compound, symmetry, system, theory, remark, result
In2SnTe, R3m, -, r2SCAN+rVV10, -, K_0 37 GPa
PtSc2S4, Immm, -, r2SCAN+rVV10, -, D_calc 4.87 g cm⁻³; signed distance to the hull of all other phases (positive above) 216 meV per atom; cohesive energy (E_coh) 5.35 eV/atom; N(E_F) 0.22 per eV per atom
BiAuHfTe4, Cm, no spin, r2SCAN+rVV10, -, enthalpy of formation -0.5 eV/atom
Mg5CrAs4, "P-3m1, trigonal", -, r2SCAN+rVV10, -, max. atomic moment 3.46 μB; volume magnetization μ_0M 0.02 T; modulus of the electron spin polarization P(E_F) 27 %; E(lowest non-FM order) − E(FM) -168 meV per magnetic atom
Ni4Pd(103) surface, "I4/mmm, tetragonal", -, r2SCAN+rVV10, -, γ_surf 2.3 J/m²
Zr7NbCoPd8Pb8, R3m, -, r²SCAN, the magnetic order is undecided, net spin moment 0.1 μB per atom
Ba8MgCr2TiRu4O24, P4/mmm, -, r²SCAN, -, K_0 163 GPa
La4Co3Ru, "R-3m, rhombohedral", "double counting: fixed, bands: r2scan, kelvin: 600", r2SCAN+DMFT at 600 K with a fixed double counting, -, "DMFT magnetic-ion character of the band-edge states (lesser of the two edge values, 0 if there is no gap or a broad band defines it) 0.00 %"